{"formula": "HgSnCs₂Br₆", "sg": "Fm-3m, #225", "case": "neutral vacancy on the Sn sublattice (VSn), supercell of 40 atoms", "xc": "DFT-LDA", "remark": "doubtful", "net spin magnetisation per cell [μ_B]": 0.000}
{"formula": "MgCa₂Si₂O₇", "sg": "P-42₁m, #113", "case": "Au-on-Mg substitution (AuMg), 1 in every 4 substituted", "xc": "OFR2", "net spin magnetisation per cell [μ_B]": 1, "largest local spin magnetic moment μ_spin [μ_B]": 0.420}
{"formula": "Cu₂MgSiS₄", "sg": "Pmn2₁, #31", "case": "Ir-on-Mg substitution (IrMg), 1 in every 4 substituted", "xc": "TASK", "net spin magnetisation per cell [μ_B]": 1, "largest local spin magnetic moment μ_spin [μ_B]": 0.643}
{"formula": "VBa₂S₄", "sg": "P2₁/m, #11", "case": "neutral vacancy on the S sublattice (v_S) (site 1 of 3), supercell of 28 atoms", "xc": "HSE03", "net spin magnetisation per cell [μ_B]": 6, "largest local spin magnetic moment μ_spin [μ_B]": 1.694}
{"formula": "CoOsBaO₆", "sg": "P312, #149", "case": "neutral H interstitial (Hᵢ), supercell of 27 atoms", "xc": "r2SCAN+rVV10", "net spin magnetisation per cell [μ_B]": 4, "largest local spin magnetic moment μ_spin [μ_B]": 0.907}
{"formula": "BiCr₄Se₈", "sg": "R-3m, #166", "case": "neutral B interstitial (Bᵢ), supercell of 26 atoms", "xc": "HSE12s", "net spin magnetisation per cell [μ_B]": 24.34, "largest local spin magnetic moment μ_spin [μ_B]": 3.561}
{"formula": "Ta₄Ba₅O₁₅", "sg": "P-3m1, #164", "case": "In-on-Ta substitution (InTa) (3-fold site), 1 in every 4 substituted", "xc": "r2SCAN+rVV10", "net spin magnetisation per cell [μ_B]": 2, "largest local spin magnetic moment μ_spin [μ_B]": 0.643}
{"formula": "Sc3VO6", "sg": "R-3", "case": "Hf substituting for V (site 2 of 2), 1 in 4", "xc": "r2SCAN+rVV10", "net spin magnetisation per cell [μ_B]": 7, "largest local spin magnetic moment μ_spin [μ_B]": 2.051}